DFT results

When Sn on Si's site next to interstitial F in diamond cubic Si (Fd-3m) (charge 0, spin 1/2, about Cs symmetry, nucleus: Si with 4 Si at 2.33 to 2.37 Å, 3.22 Å from the atom with the most spin, mean of 2 alike) is calculated with HSE06 (remark: this charge is never the stable one; probably depends on the cell's size; the isotropic part lacks core polarization), the ²⁹Si principal hyperfine coupling constant (smallest in magnitude) is -28.2 MHz, the ²⁹Si A-tensor principal component of second-largest magnitude is -29.7 MHz and the largest-magnitude principal value of the ²⁹Si hyperfine tensor is -29.9 MHz.